Computed values

r2SCAN predicts that gadolinium metaborate in C2/c, #15 has a density of 4.84 g/cm³, an energy above competing phases of 2 meV/atom and a cohesive energy of 6.91 eV/atom.
r2SCAN gives Fe2Ni5Al in P4/mmm a density of 8.07 g/cm³, an energy above competing phases of 23 meV/atom, a cohesive energy of 4.77 eV/atom and a states at Fermi level of 0.59 per eV per atom.
r2SCAN gives Co₂AlSi in Fm-3m, #225 a density of 6.65 g/cm³, an energy above competing phases of -3 meV/atom, a cohesive energy of 4.95 eV/atom and a states at Fermi level of 0.25 per eV per atom.
r2SCAN predicts that Pr₃Co₃Ga in Cmcm, #63 (treated as non-magnetic) has a density of 7.81 g/cm³ and a states at Fermi level of 1.233 per eV per atom.
r²SCAN+U predicts that CuTaO₃ in C2/m, #12 has a density of 7.06 g/cm³ and an energy above competing phases of 29 meV/atom.
r²SCAN+rVV10 gives In₄Sn₃O₁₂ in P-1, #2 a density of 7.29 g/cm³, an energy above competing phases of 33 meV/atom and a cohesive energy of 4.80 eV/atom. Experiment gives In4Sn3O12 (rhombohedral, fluorite-related, R-3) a density of 7.3 g/cm³ (theoretical (X-ray) density).
r2SCAN gives Lu₃Ru in Pnma, #62 a density of 10.72 g/cm³, an energy above competing phases of -20 meV/atom, a cohesive energy of 5.19 eV/atom and a states at Fermi level of 0.53 per eV per atom.
r2SCAN predicts that Cu₃AsS₄ in P-43m, #215 has a density of 4.50 g/cm³, an energy above competing phases of 37 meV/atom, a cohesive energy of 3.57 eV/atom and a states at Fermi level of 0.24 per eV per atom. When Cu3AsS4 (enargite, Pmn21) is measured, the density is 4.45 g/cm³ (natural mineral).
r2SCAN predicts that KPN₂ in I-42d, #122 has a density of 3.29 g/cm³, an energy above competing phases of -57 meV/atom and a cohesive energy of 4.16 eV/atom.
r2SCAN predicts that PrCo₂In in Pmma, #51 has a density of 7.88 g/cm³, an energy above competing phases of 89 meV/atom and a states at Fermi level of 0.51 per eV per atom.
r2SCAN gives YCo₃ in Cmcm, #63 a density of 7.51 g/cm³, an energy above competing phases of 39 meV/atom, a cohesive energy of 4.67 eV/atom and a states at Fermi level of 0.65 per eV per atom.
r2SCAN gives TmMnSi in Pnma a density of 7.63 g/cm³, an energy above competing phases of -11 meV/atom and a states at Fermi level of 0.75 per eV per atom.
r2SCAN predicts that Hf₃SiO₈ in P-43m, #215 has a density of 9.20 g/cm³, an energy above competing phases of 69 meV/atom and a cohesive energy of 7.43 eV/atom.
r²SCAN+rVV10 gives Ag₂MgSnSe₄ in I-42m, #121 a density of 5.19 g/cm³, an energy above competing phases of 32 meV/atom and a cohesive energy of 3.35 eV/atom.
r2SCAN gives Mn₃GeN in I4/mcm, #140 a density of 6.66 g/cm³, an energy above competing phases of 9 meV/atom, a cohesive energy of 4.06 eV/atom and a states at Fermi level of 0.39 per eV per atom.
r2SCAN gives Mn₃CuAl₄ in Pmmm, #47 a density of 5.17 g/cm³, an energy above competing phases of 17 meV/atom, a cohesive energy of 3.78 eV/atom and a states at Fermi level of 0.34 per eV per atom.
r2SCAN predicts that Th2S3-type Ti2O3 in Pnma has a density of 5.31 g/cm³, an energy above competing phases of -19 meV/atom and a cohesive energy of 6.73 eV/atom. As measured, Ti2O3 (R-3c) has a cohesive energy of 6.641 eV per atom (heats of formation). As measured, Ti2O3 (trigonal, R-3c) has a density of 4.6 g/cm³.
r2SCAN gives Cr₂TiSe₄ in C2/m, #12 a density of 5.46 g/cm³, an energy above competing phases of -3 meV/atom, a cohesive energy of 4.12 eV/atom and a states at Fermi level of 0.11 per eV per atom.
r2SCAN gives Mg2ZnO3 in Immm a density of 4.75 g/cm³ and a cohesive energy of 4.73 eV/atom.
r²SCAN+U+rVV10 predicts that TiGeO3 in R-3 has a density of 4.05 g/cm³ and an energy above competing phases of 119 meV/atom.
r2SCAN predicts that Ag₂MgSnS₄ in P-4, #81 has a density of 3.30 g/cm³ and a cohesive energy of 3.36 eV/atom.
r2SCAN gives BaPt₂Sn₂ in P2₁/m, #11 a density of 10.46 g/cm³, an energy above competing phases of -49 meV/atom, a cohesive energy of 4.83 eV/atom and a states at Fermi level of 0.43 per eV per atom.
optB86b-vdW predicts that GaTeCl in Pnnm, #58 has a density of 4.47 g/cm³ and an energy above competing phases of -46 meV/atom. In experiments on GaTeCl (phase not stated), the density is 4.17 g/cm³.
r²SCAN+U predicts that Sr4Cu2O7 in P21/c has a density of 5.43 g/cm³ and an energy above competing phases of -1 meV/atom.